Simulation summary

Q: What does PW91 give for In2 Mn1 Ni1 [P4/mmm]?
A: The net magnetic moment μ is 0.80 μB per atom.

Task: estimate the PET-OMat-S+D3(BJ) (machine-learned potential) result for a sheet of Bi2S3 (two layers, parallel, S over S).
Answer: interlayer binding energy of the bilayer 0.177 J m⁻²